DFT results

We ran DFT (r2SCAN) on an O atom (bonded to 3 In and 1 Zn; 3.27 Å from the defect) at an O vacancy (charge 0; the missing O was bonded to 2 In and 2 Zn; nearest metals Zn at 1.4 Å, In at 1.8 Å, Zn at 1.9 Å, In at 2.5 Å and In at 3.5 Å) in amorphous oxide with a metal composition of In:Ga:Zn = 2:1:3 (remark: not checked against measurements; a learned potential made the glass; with the core hole its sign may differ) and found that its O 1s binding energy shift in the initial-state approximation, relative to the O mean in the pristine film is 0.54 eV and its change in the atom's initial-state O 1s binding energy on introducing the defect is -0.19 eV.

When F-43m InAs containing 2.8×10²⁰ cm⁻³ of B_In defects (1.56% of In sites) (periodic array of neutral dopants, at the undoped r2SCAN+rVV10 lattice, no spin-orbit coupling) is calculated with TASK on r2SCAN geometries (remark: the same calculation in HSE06 missed its lab check), the computed Eg(doped) − Eg(undoped), taken between host-like band edges is -0.084 eV.

We ran hybrid DFT (HSE06) on aluminum-site calcium (Ca_{Al}) in ordered AlSb0.75As0.25 (P-43m, No. 215) (an ordered alloy, with the pure elements as reservoirs) (remark: not checked against measurements) and found that its energy of defect formation with the Fermi level at the gap centre is 0.21 eV, its preferred defect charge q with the electron chemical potential at mid-gap is -1 e and its defect formation energy ΔHD,q (q = -1, EF = EV) is 0.92 eV.

We ran harmonic transition-state theory on RPBE//rev-vdW-DF2 on CHC(O)CC(O)O(a) → CC(O)CC(O)O(a) + H(a) on the Ir(100) facet and found that its base-10 logarithm of the forward reaction rate constant in s⁻¹ at 200 °C is 3.9, its base-10 logarithm of the forward reaction rate constant in s⁻¹ at 300 °C is 5.6, its base-10 logarithm of the forward reaction rate constant in s⁻¹ at 400 °C is 6.7 and its 300 °C reverse rate constant per site at unit coverages, log10(k/s⁻¹) is 6.6.